formula, symmetry, case, functional, remark, result
zircon-type ZrSiO₄, -, interstitial Au, r²SCAN with HSE06 band edges, a lower state may be missing; the guest may have taken a host atom's site; the carriers may be the host's own; a further charge may be stable, lowest stable charge -1 e
sinoite (disilicon dinitride oxide), -, "Bi on the Si site, spin-polarized, total moment 0 μB at charge state -1 and 1 μB at charge state -2", HISS, it has rearranged away from the named sites; one charge is never the lowest (negative U); such values missed their lab check, "relaxation energy (charge -1, from the geometry of charge -2) 1.37 eV; Huang Rhys factor (charge -1, from the geometry of charge -2) 62; effective phonon energy (charge -1, along the -1/-2 configuration coordinate) 19 meV; relaxation energy (charge -2, from the geometry of charge -1) 1.36 eV; Huang Rhys factor (charge -2, from the geometry of charge -1) 81; effective phonon energy (charge -2, along the -1/-2 configuration coordinate) 14 meV"
hexagonal ruthenium (Ru), No. 194, "Ta_Ru + N_i defect complex, 96-site cell, d_pair = 2.05 Å, 4 host neighbors in common, CN(N–Ru) = 5", RPBE on rescaled r²SCAN geometries, not checked against measurements, binding energy (positive if they attract) 0.535 eV
a 4-layer stack of GaSe in AbbA BaaB AbbA BaaB stacking, -, "sites lettered from the bottom, anions in capitals", rev-vdW-DF2, not checked against measurements, valence band maximum relative to the vacuum above -5.451 eV; conduction band minimum relative to the vacuum above -4.401 eV
exchange reaction ReF₆(g) + SiH(CH₃)₃(g) → ReHF₅(g) + SiF(CH₃)₃(g), -, -, transition-state theory with Eckart tunneling on ωB97M-V//ωB97X-D3(BJ), "not checked against measurements; part of the path wasn't followed, so the barrier may be higher; strong spin-orbit coupling is left out", "log10 of the reaction probability per collision (100 °C, high-pressure limit) -10.4; log10 of the reaction probability per collision (200 °C, high-pressure limit) -9.4; log10 of the reaction probability per collision (300 °C, high-pressure limit) -8.7; log10 of the reaction probability per collision (400 °C, high-pressure limit) -8.2"
Rh(001)/P4mm-PbZr₀.₅Ti₀.₅O₃(001)/Rh(001) junction in short circuit, -, "17 cation planes, PbO-ended, ordered alloy, face-centred cubic Rh adopting the film's in-plane lattice, monodomain", TASK on r²SCAN+rVV10 geometries, the same calculation in HSE06 missed its lab check; the electrode is strained by up to 6.0%; an interface reacted, electron barrier (interface that the polarization points away from) 1.40 eV; electron barrier (interface that the polarization points toward) 1.46 eV; hole barrier (interface that the polarization points away from) 2.00 eV; hole barrier (interface that the polarization points toward) 1.95 eV
"amorphous multicomponent oxide with In, Ga and Zn cations in a mole ratio of 1:4:1", -, "O atom (neighbours Ga at 1.86 Å (which has 4 O), In at 2.07 Å (5 O), In at 2.08 Å (6 O); 2.48 Å from the defect) at interstitial H (charge -1; as H on metal; nearest metals In at 1.7 Å, Ga at 2.6 Å, In at 2.7 Å, Ga at 2.8 Å and Zn at 2.8 Å)", LAK ΔSCF on r²SCAN geometries, "not checked against measurements; a learned potential made the glass; usually not the lowest form at this charge; without the cell's charged background, about 0.2 eV higher per unit of positive charge", core-level O 1s binding-energy shift (relative to its element's mean in the defect-free film) -0.24 eV
β-Ga₂O₃ (C2/m) containing Lu_Ga defects at 6.3×10²⁰ cm⁻³ (1.67% of all Ga sites), -, "uncharged dopants in a regular array, each next to 6 oxygen atoms, r2SCAN lattice as before doping, SOC ignored", LAK on r²SCAN geometries, not checked against measurements, computed band gap of the undoped host 3.245 eV; computed gap between the doped cell's filled and empty bands (at the sampled k-points) 3.308 eV
Al(CH3CH(CH2)CH3)I adsorbed on Al/Cu-terminated θ-CuAl2(101), -, -, rev-vdW-DF2, this method missed its lab check, "formation energy (against Al(s), CH4(g), HI(g) and H2(g)) 0.35 eV"
Mo-on-Al substitutional defect near the amorphous Al₂O₃/amorphous InGa₃Zn₂O₈ heterointerface, -, "5-coordinated site (all O) in amorphous InGa₃Zn₂O₈, 0.0 Å away from interface 1", HISS, one site in one model, effective correlation energy U (charge +2) 1.29 eV
Ti2AlC, P63/mmc, Zr on Al's site, PBEsol on r²SCAN geometries, not checked against measurements, solution energy (against bulk Zr and bulk Al) 1.22 eV
intermediate in the gas-phase ligand-exchange reaction NbF₅ + In(CH₃)₃ → Nb(CH₃)F₄ + In(CH₃)₂F, -, "S = 0, new bonds formed and old bonds not yet broken", PW6B95-D3(BJ)//ωB97X-D3(BJ), not checked against measurements, enthalpy at 298 K relative to the separated reactants -59.1 kJ/mol
amorphous gallium-zinc oxide (1:1 Ga:Zn), -, "Ga atom (bonded to 4 O; 3.68 Å from the defect) at an O vacancy (charge +2; the missing O was bonded to 2 Ga and 1 Zn; nearest metals Ga at 3.0 Å, Zn at 3.0 Å, Ga at 3.0 Å, Ga at 3.0 Å and Ga at 3.7 Å)", DFT-r2SCAN, "not checked against measurements; a learned potential made the glass; includes a lasting rearrangement of the glass; without the cell's charged background, about 0.2 eV higher per unit of positive charge; with the core hole its sign may differ", initial-state Ga 1s binding-energy shift (relative to its element's mean in the defect-free film) -0.11 eV; initial-state Ga 1s binding-energy shift (relative to the same atom without the defect) 0.08 eV
amorphous In-Zn oxide (In:Zn = 1:5), -, "O atom (bonded to 1 In and 3 Zn; 2.81 Å from the defect) at an O vacancy (charge 0; the missing O was bonded to 2 In and 2 Zn; nearest metals In at 1.5 Å, Zn at 2.0 Å, In at 2.5 Å, Zn at 2.5 Å and Zn at 3.3 Å)", LAK on r²SCAN geometries, such values missed their lab check; a learned potential made the glass; includes a lasting rearrangement of the glass, quadrupole coupling C_Q of ¹⁷O 3.64 MHz
O vacancy near the o-HfO₂(100)/a-Al₂O₃ interface, -, "at a depth of 1.0 Å in amorphous Al₂O₃ from interface 2, with 2 Al and 1 Hf nearest neighbors", TASK, one site in one model; shallow levels aren't counted; a lower structure may be missing, stable charge with the Fermi level at the VBM of orthorhombic HfO2 2 e; stable charge with the Fermi level at the CBM of orthorhombic HfO2 0.00 e
interfacial O-vacancy–2H complex at the Al₂O₃/GaAs(001) interface with Ga termination, -, "0.1 Å into the amorphous Al2O3 from interface 1, the upper cation-terminated (001) face of GaAs against Al2O3", DFT-r2SCAN, one site in one model; shallow levels aren't counted; the passivant doesn't stay bonded at the defect; includes a wider rearrangement of the stack, stable charge with the Fermi level at the VBM of GaAs 4 e; stable charge with the Fermi level at the CBM of GaAs 0.00 e
amorphous Ga-Zn oxide (Ga:Zn = 2:1), -, "O atom (bonded to 1 Ga and 2 Zn; 2.81 Å from the defect) at interstitial H (charge -1; as H on metal; nearest metals Ga at 1.6 Å, Zn at 1.8 Å, Zn at 3.0 Å, Ga at 3.4 Å and Ga at 3.4 Å)", DFT-r2SCAN, "not checked against measurements; a learned potential made the glass; usually not the lowest form at this charge; without the cell's charged background, about 0.2 eV higher per unit of positive charge; with the core hole its sign may differ", initial-state O 1s binding-energy shift (relative to its element's mean in the defect-free film) -0.57 eV; initial-state O 1s binding-energy shift (relative to the same atom without the defect) -0.22 eV
"the first intermediate in the aqueous cleavage of the Si-Si bond of SiH(OH)-Si on an edge of a ten-atom cage cut from silicon and capped with H, as on a (100) face (a cluster model of silicon) by HF2⁻ with NH4⁺", -, "3 further explicit waters, etchant at 1 mol/L, its parts already together, associative path; at this point: adduct", ωB97M-V/SMD//B3LYP-D4, -, Si-Si Wiberg bond order (bond to the leaving group) 0.76; intrinsic atomic orbital charge on the central Si 0.95 e; intrinsic atomic orbital charge on the leaving Si -0.14 e; Si-F Wiberg bond order (new bond) 0.37
SiH₂Cl₂(ads) → SiHCl₂(ads) + H(ads) over Si-precovered (14.4 per nm²) Ru/Si-terminated RuSi(110) of the CsCl type, -, in-plane cell area 0.97 nm², RPBE//rev-vdW-DF2, the surface itself rearranges, reverse activation barrier from the separately adsorbed products 1.23 eV
reaction Si₃H₈* + I* -> SiH₃SiH₂SiH₂* + HI* on silicon-terminated NbSi₂(10-12) precovered with 5.2 I/nm², -, in-plane cell area 1.53 nm², RPBE//rev-vdW-DF2, "the layer rearranges into a higher form than its reference, and a lower one may exist; the barrier may be too high, as the path starts above the reactants' lowest state; the surface itself rearranges", reverse activation barrier from the separately adsorbed products 1.47 eV
reaction Ni(EtCp)2* → Ni(cyclo[C(CHCH3)CHCHCHCH])(EtCp)* + H* on Ni/Si-terminated NiSi(111) precovered with 1.3 (EtCp) per nm², -, in-plane cell area 1.54 nm², harmonic transition-state theory on r²SCAN+rVV10//rev-vdW-DF2, the same calculation in rev-vdW-DF2 missed its lab check on clean surfaces' barriers, "log10 of the forward rate constant in s⁻¹ (200 °C) 5.8; log10 of the forward rate constant in s⁻¹ (300 °C) 7.3; log10 of the forward rate constant in s⁻¹ (400 °C) 8.3; log10 of the backward rate constant in s⁻¹ (300 °C, per site at unit coverages) -3.8"
monoclinic (P21/c) ZrO2 with Nb on 6.25% of the cation sites and N on 3.12% of the anion sites, -, "stress-free, one quasi-random Zr30Nb2O62N2 cell", HSE06 on r²SCAN+rVV10 geometries, not checked against measurements, highest filled level relative to the polar Pca21 phase's (aligned at the anions) -0.04 eV; lowest empty level relative to the polar Pca21 phase's (aligned at the anions) -0.11 eV
near-interfacial (V_In + 2 H) defect in the a-Al₂O₃/bixbyite In₂O₃(001) heterostructure, -, "3.7 Å away from interface 1, within the bixbyite In₂O₃", HISS, one site in one model; the same calculation in HSE06 missed its lab check, transition level above valence band of bixbyite In2O3 (+2/0) 1.41 eV; transition level above valence band of bixbyite In2O3 (+2/-1) 1.47 eV; transition level above valence band of bixbyite In2O3 (0/-1) 1.58 eV
thermal ALD process Co(iPr-amd)2 → SiH₃N(CH₃)₂ for CoSi on CoSi(100) with mixed Co/Si termination, -, "doses: 10 Pa for 2 s then 100 Pa for 10 s, with 5 s purges, iPr-amd: N,N'-diisopropylacetamidinate", a mean-field microkinetic model on rev-vdW-DF2 (worse than guessing on published processes), "this model missed its lab check; growth from the precursor alone may be false; the precursor already loosens a ligand as it lands; the model has no sink for the precursor's carbon, so any that stays limits growth; no growth of CoSi, with solid Si3N4 favoured; that may be false, as this functional puts deposition too far uphill", net Co growth per cycle (200 °C) 0.00 atoms/nm²; net Si growth per cycle (200 °C) 0.00 atoms/nm²
Si-Si scission by OH⁻(aq) (Si model cluster: SiH₂(SiH₃)-SiH₃), -, "no extra explicit H2O, [etchant] = 1 M, associative mechanism", LC-ωPBE-D3(BJ)/SMD//B3LYP-D4, "this method missed its lab check; no saddle was found, so a constrained structure stands in for it; with so few waters the separated reactants lie too high, so the etchant seems too reactive", "Gibbs energy of the second transition state relative to the separated reactants (Si-Si breaks, 25 °C) 18.6 kJ/mol"
non-polar orthorhombic (Pbcn) HfO2 with N on 1.56% of the anion sites and F on 1.56% of the anion sites, -, "stress-free, Hf32O62NF cell", r²SCAN+rVV10, -, effective coordination number of Hf 5.8; mean bond length of Hf 2.081 Å; effective coordination number of O 2.9; mean bond length of O 2.081 Å; effective coordination number of N 3.0; mean bond length of N 2.020 Å
gallium phosphide (GaP), -, "P-on-Ga antisite defect, charge -1, spin 1/2, about C3v symmetry, nucleus: Ga with 4 P at 2.35 to 2.37 Å, 3.99 Å from the atom with the most spin, mean of 6 alike", DD-PBE0 on HSE06 geometries, the isotropic part lacks core polarization, isotropic ⁶⁹Ga hyperfine coupling a -11.0 MHz; axial ⁶⁹Ga hyperfine coupling b (A∥ = a + 2b) 1.07 MHz
orthorhombic zirconium disilicide (ZrSi₂), No. 63, "diffusion of interstitial Ge, unit cell chosen so that c < a < b", DFT-r2SCAN, not checked against measurements, migration barrier (along [001]) 1.44 eV; migration barrier (within the (010) plane) 1.56 eV; upper bound on the migration barrier (in all three dimensions) 4.24 eV; solution energy at the highest saddle (against bulk Ge) 4.72 eV
interstitial In near the interface of amorphous Al2O3 on amorphous InGaZn4O7, -, "4.5 Å into the amorphous Al2O3 from interface 2, bonded to 6 O at charge +3, bonded to 1 Al + 1 O at charge +1", DFT-HSE06, one site in one model; one charge is only metastable; this method missed its lab check; includes rebonding, mass-weighted displacement ΔQ between the charge states (+3/+1) 11.0 amu^½ Å
[WOCl(OH)₄]²⁻ dissolved in water, -, "oct., spin mult. 2", ωB97M-V/SMD//B3LYP-D4 with 12 explicit outer waters, -, total intrinsic atomic orbital charge on the outer waters -0.56 e
amorphous SiO₂ surface with OH at an areal density of 4.1 nm⁻², -, "C atom (in a molecule with no bond to the surface; bonded to H, 2 C and Ru; C-C 1.42 Å, C-Ru 2.22 Å; one of 6 alike) of intact adsorbed (benzene)(1,3-cyclohexadiene)ruthenium, 0.69 nm⁻² coverage", HSE06 ΔSCF on r²SCAN+rVV10 geometries, "not checked against measurements; one small patch, and a learned potential made the glass; the surface is metastable, as it has a lower form", "core-level C 1s binding-energy shift (relative to C bonded to H, 2 C and Ru in gaseous Ru(C6H6)(chd), a mean over 6 such atoms) -0.21 eV"
aluminum nitride (AlN), -, "Ir on the Al site, spin-polarized, total moment 3 μB at charge state -1 and 2 μB at charge state -2", DD-r²SCAN, -, mass-weighted displacement ΔQ between the charge states (-1/-2) 5.22 amu^½ Å; largest displacement of an atom between the charge states (-1/-2) 0.35 Å